First-principles data

Within r2SCAN+SOC, SrLa2SnO6 in R-3 (-1.5% uniaxial strain along [11-20]) is found to have a volume of 16 Å3/atom.